DFT results

[PBEsol] WC-type zirconium monotelluride, substitutional Mn impurity at the Zr site, substituted fraction x = 1/18: substitution energy = 2.80 eV
[rVV10] ZrGeSSe3 (Cmc21), substitutional Sc impurity at the Zr site, substituted fraction x = 1/6: substitution energy = 0.30 eV
[LDA] hexagonal tungsten disilicide, substitutional Y impurity at the W site, substituted fraction x = 1/9 (remark: doubtful: it includes the strain energy of another functional's geometry): substitution energy = 0.88 eV
[PBEsol] digallium pentatelluride (I4/m), substitutional In impurity at the Ga site, substituted fraction x = 1/8: substitution energy = 0.12 eV
[r2SCAN] MoAl5 (C2/c), substitutional Ag impurity at the Al site (next to 10 Al and 2 Mo), substituted fraction x = 1/30: substitution energy = 0.46 eV
[r2SCAN+D3(BJ)] Sb2Se2Te (R-3m), substitutional P impurity at the Se site, substituted fraction x = 1/14: substitution energy = 1.18 eV
[HSE06] Ag2CdGeS4 (Pmn21), substitutional vanadium impurity at the Ag site, substituted fraction x = 1/8 (remark: doubtful: it includes the strain energy of another functional's geometry): substitution energy = -0.24 eV
[HSE06] Nb2GaC MAX phase (P63/mmc), Mo substituting for Nb, 1 in 16: substitution energy = 1.02 eV
[rVV10] Mo3SnS4Se4 (P3m1), substitutional As impurity at the S site (site 2 of 4), substituted fraction x = 1/12: substitution energy = 1.57 eV
[optB88-vdW] Hf3TaS7Se (P3m1), substitutional Br impurity at the S site (site 4 of 7), substituted fraction x = 1/28 (remark: doubtful: it includes the strain energy of another functional's geometry): substitution energy = -0.26 eV
[r2SCAN] HfNbSn2S8 (P3m1), substitutional Br impurity at the S site (site 7 of 8), substituted fraction x = 1/24 (remark: doubtful: it includes the strain energy of another functional's geometry): substitution energy = 0.29 eV
[r2SCAN+SOC] Hf3Zn3N (Fd-3m), substitutional S impurity at the N site, substituted fraction x = 1/4 (remark: doubtful: it includes the strain energy of another functional's geometry): substitution energy = 1.54 eV
[rVV10] Hf4SSe3Te4 (Pm), substitutional Ta impurity at the Hf site (site 3 of 4), substituted fraction x = 1/8: substitution energy = 1.94 eV
[MS-PBEl] Hf2RuRh (Fm-3m), substitutional Ag impurity at the Rh site, substituted fraction x = 1/8 (remark: doubtful: it includes the strain energy of another functional's geometry): substitution energy = 1.94 eV
[r2SCAN] Na2CoSnO4 (P2/m), substitutional Bi impurity at the Sn site, substituted fraction x = 1/4: substitution energy = 2.80 eV
[r2SCAN] BaSrPtO3 (C2/m), Cl substituting for O (site 2 of 3), 1 in 18: substitution energy = 1.70 eV
[BEEF-vdW] Mg3Ru3Ga2B (P31m), substitutional Hg impurity at the Ga site, substituted fraction x = 1/6 (remark: doubtful: it includes the strain energy of another functional's geometry): substitution energy = 1.46 eV
[r2SCAN+rVV10] orthorhombic potassium manganese fluoride (Pnma), substitutional Ni impurity at the Mn site, substituted fraction x = 1/8 (remark: not the ground state; doubtful: it includes the strain energy of another functional's geometry): substitution energy = 1.90 eV
[r2SCAN+D3(BJ)-ATM] Cd2Zn6S5Te3 (P3m1), substitutional Cu impurity at the Zn site (site 5 of 6), substituted fraction x = 1/18 (remark: doubtful: it includes the strain energy of another functional's geometry): substitution energy = 0.94 eV
[rMS-RPBEl] Bi3Se4 (R-3m), substitutional Br impurity at the Se site (6-fold site), substituted fraction x = 1/16 (remark: doubtful: it includes the strain energy of another functional's geometry): substitution energy = 0.63 eV
[MACE-MPA-0 (machine-learned potential)] Sc3RhAl3Si2 (P-62m), substitutional Sn impurity at the Al site, substituted fraction x = 1/9: substitution energy = 0.90 eV
[r2SCAN] Cu4Zn3 (R-3), Cd substituting for Zn, 1 in 12: substitution energy = 0.53 eV
[HSE06] Ca2ZrO4 (Pbam), substitutional H impurity at the O site (5-fold site), substituted fraction x = 1/16: substitution energy = 6.13 eV
[r2SCAN] TaMo8 (I4/mmm), W substituting for Mo (next to 6 Mo and 2 Ta), 1 in 24: substitution energy = 0.04 eV